Calculated properties

LaMg₉Zn₂ (I4₁/amd) by DFT-r2SCAN -> optical reflectivity R at 450 nm 68 %, optical reflectivity R at 550 nm 74 %, optical reflectivity R at 633 nm 75 %, optical reflectivity R at 650 nm 75 %
Sc4SiC2Bi (P-6m2) by DFT-r2SCAN -> optical reflectivity R at 450 nm 46 %, optical reflectivity R at 550 nm 50 %, optical reflectivity R at 633 nm 53 %, optical reflectivity R at 650 nm 54 %